NiSi2 [Fm-3m] was studied in optB88-vdW//rev-vdW-DF2 in VASP, where its enthalpy of formation equals -0.2 eV per atom. Measurements on it find a formation enthalpy of -92.9 kJ/mol (298 K).